| formula | space group | functional | potassium electric field gradient (V$_{zz}$) [×10²¹ V/m²] | η of the EFG at K | magnitude of the K quadrupole coupling constant [MHz] | highest ν$_{NQR}$(K) [MHz] |
|---|---|---|---|---|---|---|
| ordered Rb$_{0.75}$K$_{0.25}$I | P2/c, #13 | r2SCAN+rVV10 | -0.092 | 0.43 | 0.134 | 0.069 |